{"formula": "amorphous InGaZnO4 of low density (4.75 g/cm³)", "case": "In atom (bonded to 5 O; 3.85 Å from the defect) at interstitial H (charge -1; as H on metal; nearest metals Ga at 1.7 Å, Zn at 1.7 Å, Zn at 3.4 Å, In at 3.6 Å and Zn at 3.6 Å)", "xc": "r²SCAN", "remark": "such values missed their lab check, which had only other elements; a learned potential made the glass; usually not the lowest form at this charge", "quadrupole coupling constant C_Q of ¹¹⁵In [MHz]": 172, "electric field gradient asymmetry parameter": 0.62}